Computed values

Mg_B–Mg_B in h-BN (P6₃/mmc, #194) (at the measured lattice, charge -1, spin 1/2, about C1 symmetry, nucleus: Mg with 4 N at 1.92 to 2.27 Å, part of the defect, 1.92 Å from the atom with the most spin) was studied in DFT-HSE06 (remark: this charge is never the stable one; the sign means little, as η is near 1), where its quadrupole coupling eQVzz/h of ²⁵Mg equals 11.1 MHz and its field-gradient asymmetry η equals 0.96.
interstitial O near the interface of Al2O3 on Ga-terminated GaAs(001) (8.1 Å into the GaAs from interface 2, the lower cation-terminated (001) face of GaAs against Al2O3, bonded to 1 As + 1 Ga at charge 0, bonded to 4 Ga at charge -2) was studied in DFT-HSE06 (remark: one site in one model; this method missed its lab check), where its isotropic As-75 hyperfine coupling of the atom with the most spin (charge state -1) equals 174.0 MHz.
An O atom (bonded to 2 In and 2 Zn; 3.12 Å from the defect) at an O vacancy (charge 0; the missing O was bonded to 2 In and 2 Zn; nearest metals In at 1.4 Å, Zn at 1.7 Å, In at 2.6 Å, Zn at 2.7 Å and Zn at 3.0 Å) in amorphous indium-zinc oxide (1:1 In:Zn) was studied in DFT-r2SCAN (remark: not checked against measurements; a learned potential made the glass; it may ionize in a larger cell; with the core hole its sign may differ), where its initial-state O 1s binding-energy shift (relative to its element's mean in the defect-free film) equals 0.28 eV and its initial-state O 1s binding-energy shift (relative to the same atom without the defect) equals 0.09 eV.
Within DFT-HSE06, Ti_Hf in orthorhombic hafnium oxide HfO₂ (Pca2₁, #29) (charge -2, spin 1, about C1 symmetry, nucleus: Ti with 7 O at 2.15 to 2.40 Å, part of the defect and with the most spin) (remark: not checked against measurements; the electron may be partly the host's own) is found to have a quadrupole coupling eQVzz/h of ⁴⁷Ti of -25.7 MHz and a field-gradient asymmetry η of 0.65.
Within harmonic transition-state theory on optB88-vdW//rev-vdW-DF2, the elementary step Si₂H₆(ads) → SiH₃SiH₂(ads) + H(ads) on NiSi(111) terminated by both Ni and Si, at a 1-dimethylamino-2-propoxide precoverage of 1.9 nm⁻² (1.54 nm² cell, dmap: 1-dimethylamino-2-propoxide) (remark: the same calculation in rev-vdW-DF2 missed its lab check on clean surfaces' barriers; the layer has a lower arrangement that the search missed; the surface itself rearranges) is found to have a log10 of the reaction probability per collision from the gas (300 °C, if the layer doesn't block it) of -1.2.
Within B3LYP-D4/C-PCM, the first transition state in the aqueous oxidation of the Ge-Ge bond of Ge(OH)3-GeH3 (a cluster model of germanium) by H2O2 with F⁻ (3 further explicit waters, etchant at 1 mol/L, its parts already together, multistep oxidation; at this point: Ge-O forms and H transfer) is found to have a Ge-Ge distance (bond to the leaving group) of 2.431 Å, a magnitude of the imaginary frequency of 76 cm-1, a Ge-O distance (forming bond) of 2.361 Å and an angle between the forming bond and the bond to the leaving group of 80 degrees.
Randomly distributed substitutional Mo on Ti sites in orthorhombic titanium silicide TiSi₂ (Fddd, #70) (9% of Ti sites, equivalent to 2.9 per 100 total lattice sites) was studied in DFT-PBEsol, where its root-mean-square displacement of the atoms from their lattice sites equals 0.02 Å and its largest principal strain against the perfect crystal at equal volume (in any cell, uncertain by up to 2 points) equals 0.2 %.
m-phase Hf₀.₅Zr₀.₅O₂ (P21/c) containing lanthanum at 9.38% and vanadium at 9.38% of all cations (cell and ions relaxed to zero stress, single Hf₁₃Zr₁₃La₃V₃O₆₄ SQS cell) was studied in r2SCAN+rVV10, where its mean static permittivity (at fixed strain) equals 24.4, its lowest principal static permittivity (at fixed strain) equals 19.4, its middle principal static permittivity (at fixed strain) equals 25.7 and its highest principal static permittivity (at fixed strain) equals 28.2.
Within DFT-r2SCAN, Bᵢ diffusion in tetragonal Nb-Al compound NbAl₃ (I4/mmm, #139) ((001) in-plane diffusion, highest-lying saddle configuration, boron neighboured by 4 Al and 2 Nb) is found to have a Bader charge of B of -2.39 e and a Bader volume of B of 16.5 Å³.
Within DFT-r2SCAN, F on O's site in amorphous In-Ga-Zn oxide (In:Ga:Zn = 1:3:2) (at an O site originally bonded to Ga at 1.85 Å, Ga at 1.87 Å, Ga at 1.89 Å) (remark: a learned potential made the glass; not checked against measurements; one site in one model) is found to have a reaction energy of filling the O vacancy (negative if favourable) (from ½F2, charge +2 when empty and +1 when filled, Fermi level at the conduction band minimum) of -3.31 eV.
3C-SiC (F-43m) with Pb on 1.56% of the C sites (7.6×10²⁰ cm⁻³) (periodic array of neutral dopants, at the undoped r2SCAN lattice, no spin-orbit coupling) was studied in LAK on r2SCAN geometries (remark: not checked against measurements), where its number of free carriers per dopant in the host's bands equals 0.00.
Within harmonic transition-state theory on rev-vdW-DF2, the reaction Ru(CH2CHCH2)2(cod)* → Ru(CH2CHCH2)(CH2CHCH)(cod)* + H* on Ru(0001) precovered with 1.9 CH2CHCH2 per nm² (1.59 nm² cell, cod: 1,5-cyclooctadiene) (remark: this method missed its lab check on clean surfaces' barriers; any barrier to entering the layer is left out; may be too fast, as any rise to the separated fragments isn't counted) is found to have a log10 of the reaction probability per collision from the gas (300 °C, if the layer doesn't block it) of 0.0.
a shorted capacitor of polar (Pca21) Hf0.5Zr0.5O2 (001) between Mo(110) electrodes (8 cation planes thick, ordered alloy, bcc Mo strained to fit the film, abrupt single-domain model, polarization counted from cubic fluorite, with Sc in place of all the outermost cations and 1/2 O removed for each outermost cation at its top interface) was studied in r2SCAN+rVV10 (remark: not checked against measurements), where its difference between the polarities in the two interfaces' mean electron barrier (polarized up minus down) equals -0.87 eV, its energy difference between the polarities (polarized up minus down) equals -0.58 J/m² and its voltage on the top electrode that makes both polarities equally stable (to first order) equals 0.67 V.
Within DFT-r2SCAN, an O atom (bonded to 2 In and 1 Zn; 3.09 Å from the defect) at an O vacancy with one H 3.7 Å away (charge -1; as H on metal; the missing O was bonded to 4 Zn; the metals nearest to the vacant site are Zn at 1.3 Å, Zn at 1.7 Å, Zn at 1.7 Å, Zn at 2.8 Å and In at 3.3 Å) in amorphous indium-zinc oxide (1:3 In:Zn) (remark: not checked against measurements; a learned potential made the glass; it may ionize in a larger cell; metals trap two of the electrons, and in HSE06 such forms are almost never as stable as charge +1; includes a lasting rearrangement of the glass; without the cell's charged background, about 0.2 eV higher per unit of positive charge; with the core hole its sign may differ) is found to have an initial-state O 1s binding-energy shift (relative to its element's mean in the defect-free film) of -0.19 eV and an initial-state O 1s binding-energy shift (relative to the same atom without the defect) of 0.11 eV.
Within r2SCAN+rVV10, a vacuum-separated ZrO₂ (101) slab containing 8 cation planes and constructed from the non-centrosymmetric orthorhombic structure (space group Pca2_1) (polar axis along c, 1×2 supercell, 1 O²⁻ transferred from the negative to the positive surface per 74 Å²) (remark: not checked against measurements) is found to have a vacuum level at the polarization's positive face minus that at its negative face of 0.23 eV.
Within DFT-PBEsol, polar orthorhombic (Pca21) Hf₀.₅Zr₀.₅O₂ with Al on 6.25% of the cation sites and F on 3.12% of the anion sites (stress-free, single Hf₁₅Zr₁₅Al₂O₆₂F₂ special quasirandom structure, collective polarization reversal through the nonpolar tetragonal intermediate) (remark: not checked against measurements; the tetragonal structure is distorted) is found to have a switching barrier of 56.5 meV per formula unit, an energy of the reversed state relative to the start, with the dopants left in place of 21.4 meV per formula unit and a spontaneous polarization (half the charge switched along c) of 48.4 μC/cm².